Simulation summary

| crystal | symmetry | theory | result |
|---|---|---|---|
| Hf2PdPt | Pmn21 | DFT (r2SCAN) | mean Bader basin volume (Hf) 13.8 Å³; mean Bader basin volume (Pd) 21.6 Å³; mean Bader basin volume (Pt) 25.1 Å³ |
| ScPd | Cmcm | DFT (r2SCAN) | mean Bader basin volume (Sc) 11.4 Å³; mean Bader basin volume (Pd) 25.8 Å³ |
| HfTiMnRh | F-43m | DFT (r2SCAN) | mean Bader basin volume (Hf) 13.1 Å³; mean Bader basin volume (Ti) 9.9 Å³; mean Bader basin volume (Mn) 15.9 Å³; mean Bader basin volume (Rh) 21.6 Å³ |
| SrCaZn4 | F-43m | DFT (r2SCAN) | mean Bader basin volume (Sr) 19.3 Å³; mean Bader basin volume (Ca) 15.0 Å³; mean Bader basin volume (Zn) 22.8 Å³ |
| LiPbCrO4 | Imma | r2SCAN+U | mean Bader basin volume (Li) 3.6 Å³; mean Bader basin volume (Pb) 14.2 Å³; mean Bader basin volume (Cr) 7.7 Å³; mean Bader basin volume (O) 15.0 Å³ |
| CrMn5Co2 | I4/mmm, tetragonal | DFT (r2SCAN) | mean Bader basin volume (Cr) 12.4 Å³; mean Bader basin volume (Mn) 12.4 Å³; mean Bader basin volume (Co) 13.9 Å³ |
| SrRh2Si2 | I4/mmm, tetragonal | DFT (r2SCAN) | mean Bader basin volume (Sr) 17.2 Å³; mean Bader basin volume (Rh) 20.1 Å³; mean Bader basin volume (Si) 16.3 Å³ |
| MgTe | P63/m, hexagonal | r2SCAN+rVV10 | mean Bader basin volume (Mg) 7.7 Å³; mean Bader basin volume (Te) 61.8 Å³ |
| CaPdAs | Pnma, orthorhombic | DFT (r2SCAN) | mean Bader basin volume (Ca) 14.1 Å³; mean Bader basin volume (Pd) 23.7 Å³; mean Bader basin volume (As) 26.7 Å³ |
| Sr3Sb2 | Pnma | r2SCAN+rVV10 | mean Bader basin volume (Sr) 22.8 Å³; mean Bader basin volume (Sb) 59.3 Å³ |
| K2NaInI6 | R3, rhombohedral | r2SCAN+rVV10 | mean Bader basin volume (K) 24.2 Å³; mean Bader basin volume (Na) 10.0 Å³; mean Bader basin volume (In) 17.6 Å³; mean Bader basin volume (I) 54.0 Å³ |
| C17H15BrO | P21, monoclinic | r2SCAN+rVV10 | mean Bader basin volume (C) 10.7 Å³; mean Bader basin volume (H) 6.5 Å³; mean Bader basin volume (O) 15.0 Å³; mean Bader basin volume (Br) 39.0 Å³ |
| La2Ir3AgGe4 | P-4m2, tetragonal | DFT (r2SCAN) | mean Bader basin volume (La) 20.8 Å³; mean Bader basin volume (Ir) 23.1 Å³; mean Bader basin volume (Ag) 18.4 Å³; mean Bader basin volume (Ge) 15.9 Å³ |
| PrRh2B2C | I4/mmm, tetragonal | DFT (r2SCAN) | mean Bader basin volume (Pr) 17.7 Å³; mean Bader basin volume (Rh) 16.5 Å³; mean Bader basin volume (B) 5.6 Å³; mean Bader basin volume (C) 14.7 Å³ |
| Na2CaPuF8 | I-4m2, tetragonal | r2SCAN+U | mean Bader basin volume (Na) 8.0 Å³; mean Bader basin volume (Ca) 11.4 Å³; mean Bader basin volume (Pu) 15.2 Å³; mean Bader basin volume (F) 14.7 Å³ |
| InVSe3 | P21/m, monoclinic | DFT (r2SCAN) | mean Bader basin volume (In) 19.9 Å³; mean Bader basin volume (V) 11.2 Å³; mean Bader basin volume (Se) 29.9 Å³ |